Computed values

CdTe in F-43m, in uniaxial strain normal to (111), lateral lattice held by r²SCAN => distance between the Cd-Te neighbours that the load stretches most (at 0% tensile strain) 2.838 Å, distance between the Cd-Te neighbours that the load stretches most (at 1.2% tensile strain) 2.854 Å, distance between the Cd-Te neighbours that the load stretches most (at 3% tensile strain) 2.883 Å, distance between the Cd-Te neighbours that the load stretches most (at 6% tensile strain) 2.939 Å, distance between the Cd-Te neighbours that the load stretches most (at 9% tensile strain) 3.009 Å, distance between the Cd-Te neighbours that the load stretches most (at 12% tensile strain) 3.110 Å